We ran DFT (PBEsol) on cubic Sc$_2$RuLi (Fm$\bar{3}$m, no. 225) and found that its mean atomic volume is 16.8 Å3/atom.
We ran MACE-MPA-0 (machine-learned potential) on rhombohedral ordered Ni$_3$Si$_{0.5}$Ge$_{0.5}$ (R$\bar{3}$m, no. 166) (2/2 SL) and found that its mean atomic volume is 11.1 Å3/atom.
We ran r2SCAN meta-GGA on cubic Ti$_6$AgAu (Pm$\bar{3}$, no. 200) (1/1 SL) and found that its mean atomic volume is 16.6 Å3/atom.
When Ti3V3MoFe (R3) (1 + 1 superlattice) is calculated with r2SCAN meta-GGA, the mean atomic volume is 14.4 Å3/atom.